Rh2Se3 [R-3c] / r2SCAN / real relative permittivity (n² − k²) at 633 nm 15 / ε_2 at 633 nm 20
ZnP4O11 [P-1, triclinic] / r2SCAN+SOC / spin splitting of the valence band 0.00 meV / valence-band spin-splitting constant 0.00 eV Å / SOC-induced conduction-band spin splitting 0.00 meV / spin-splitting parameter α of the conduction band 0.00 eV Å